DFT results

HSE06 gives a (11-20) slab of GaAl3As3Sb (P3m1) (10.2 Å film) a theoretical band gap of 1.7 eV. r2SCAN predicts that Pb2CrReO6 (Fm-3m) (remark: doubtful) has a theoretical band gap of 0.0 eV. Experiment gives Si0.8C0.2 (alloy, amorphous) a band gap of 2.0 eV (film, plasma-deposited from SiH4 and C2H4). r2SCAN predicts that Si4C (I41/amd) has a theoretical band gap of 0.0 eV. HSE06 gives Mg2Nb2O7 (C2/m) a theoretical band gap of 5.1 eV. HSE12s predicts that a (110) slab of Hf2Zr3C2N3 (I4/mmm) (4.6 Å film) has a theoretical band gap of 0.0 eV. HSE06 gives Sr2Pd6Ga (C2/m) a theoretical band gap of 0.0 eV. HSEsol gives the (100) surface of NaZnAsO4 (I-4) (12.8 Å film) a theoretical band gap of 4.3 eV. TM gives a sheet of SnGeSe2 (P21/m) (1 layer) a theoretical band gap of 1.2 eV. vdW-DF-cx predicts that the (010) surface of SrHN (Pnma) (7.8 Å film) has a theoretical band gap of 1.1 eV. LDA (VWN) predicts that Zn2Ga2N2SO (Pm) has a theoretical band gap of 0.2 eV. LDA gives the (100) surface of Pb3Sn2SSe4 (I4/mmm) (8.5 Å film) a theoretical band gap of 0.8 eV. HSE06 predicts that a (100) slab of HfTi2Ge2 (P4/mbm) (10.4 Å film) has a theoretical band gap of 0.0 eV. HSE06 predicts that a slab cut parallel to the (110) plane of BaPdTe (about 11 Å thick (on the ordered crystal's own axes), with Sr for the outermost Ba) has a theoretical band gap of 1.1 eV. HSE06+D3(BJ) predicts that Ta2CSe2 (C2/m) has a theoretical band gap of 0.0 eV. SG4 predicts that a slab cut parallel to the (110) plane of Ba5Mg4Ga (about 9 Å thick ({110} on the underlying cubic axes), with Sn for the outermost Ga) has a theoretical band gap of 0.0 eV. PBEsol gives a (11-20) slab of Ag2PbMnCl6 (R-3) (13.3 Å film) a theoretical band gap of 1.7 eV. HISS predicts that PtSSe (Cm) has a theoretical band gap of 0.9 eV. HSE06 gives BaSrLa2Co4O10 (I4/mmm) a theoretical band gap of 0.0 eV. HSE06 gives a (010) slab of ZrCoGe (Pnma) (7.8 Å film) a theoretical band gap of 0.0 eV. r2SCAN gives PtPd3 (I4/mmm) a theoretical band gap of 0.0 eV. HISS predicts that the (100) surface of NaSr3Sb2H (Immm) (9.4 Å film) has a theoretical band gap of 0.5 eV. HSE06 predicts that TaAu2Cu (P4mm) has a theoretical band gap of 0.0 eV. PBEsol predicts that a (100) slab of Fe7Si (I4/mmm) (9.8 Å film) has a theoretical band gap of 0.0 eV. HSE06 gives a (010) slab of Ru2Co3Ni2 (Cm) (7.1 Å film) a theoretical band gap of 0.0 eV.